Simulation summary

With r2SCAN, we obtain for sigma-5 (310)[001] symmetric tilt grain boundary in fcc Ir with O impurity (one solute atom per 0.94 nm²) (remark: not checked against measurements) a segregation energy to the free surface, referenced to a substitutional solute in bulk Ir, without solute migration to another surface site after cleavage (negative favours segregation) of -3.38 eV.